Simulation summary

r2SCAN-D4//ωB97X-D3(BJ) run on the gas-phase dissociative ionization e⁻ + nBuNH2 → CH3CH2CH2CH2NH⁺ (rearranged) + H + 2 e⁻, parent molecule: butylamine finished: reaction threshold energy from thermochemistry at 0 K = 9.25 eV
CCSD(T)//ωB97X-D3(BJ) run on the gas-phase dissociative electron attachment e⁻ + BClBr2 → BClBr⁻ + Br (remark: not checked against measurements) finished: reaction threshold energy from thermochemistry at 0 K = 2.62 eV
r2SCAN-D4//ωB97X-D3(BJ) run on gas-phase dissociative electron attachment e⁻ + EtNH2 → CH3CHNH2⁻ + H, parent molecule: ethylamine (remark: not checked against measurements) finished: reaction threshold energy from thermochemistry at 0 K = 4.24 eV
PBE0-D3(BJ)//ωB97X-D3(BJ) run on gas-phase dissociative ionization e⁻ + SeH(OMe) → Se(OMe)⁺ + H + 2 e⁻ (remark: not checked against measurements) finished: reaction threshold energy from thermochemistry at 0 K = 11.56 eV